DFT results

* F + Au system (two neutral atoms in free space), collision treated classically, repulsive wall only, lowest state found, as a function of relative translational energy: scalar-relativistic LDA (remark: not checked against measurements) momentum-transfer cross section at 100 eV 3.16 Å², momentum-transfer cross section at 300 eV 1.96 Å², momentum-transfer cross section at 1000 eV 1.03 Å², momentum-transfer cross section at 3000 eV 0.510 Å²